Computed values

Calculations on trigonal AgAsO6W (#163) with r2SCAN yield a hull distance of 100 meV/atom, a cohesion energy of 4.89 eV per atom, a ρ of 6.77 g cm⁻³ and an E_form (SOC) of -1.469 eV per atom.